DFT results

[HSE06+D3(BJ)] VTiMoS6 (P3m1, no. 156): energy of formation = -1.20 eV per atom
[PBEsol] RbBaRhF6 (F-43m, no. 216): volume = 15.4 Å³ per atom